Simulation summary

r²SCAN molecular dynamics run on α-quartz SiO2(0001), initially bare and closed by siloxane bridges, with 4.9 HF per nm² added, recoil ejection of SiF2 from the surface, individual trajectory after a 17.77 eV surface-normal kick toward the vacuum on SiF2 as a whole, linked to the slab by 2 Si–O bonds, its Si located 1.34 Å below the uppermost atom, 1.44 nm² cell at 0 K (remark: may be off, as the trajectory didn't conserve energy well) finished: angle of its flight from the normal (as the SiF2O comes clear) = 34 degrees, kinetic energy of its lateral motion (as the SiF2O comes clear) = 0.22 eV, kinetic energy of its rotation and vibration (as the SiF2O comes clear) = 0.94 eV, kinetic energy of the slab (as the SiF2O comes clear) = 5.30 eV, largest displacement in the slab (as the SiF2O comes clear) = 1.77 Å